Simulation summary

- Ga4Al3InP8 in #6: PBE (remark: doubtful: it includes the strain energy of another functional's geometry) GaAlP2–GaInP2 mixing energy (Pm endmembers as reference) 3.641 meV atom⁻¹